crystal, symmetry, method, surface energy per unit area [J/m2]
(116) MnNi3 surface, I4/mmm, r²SCAN, 2.30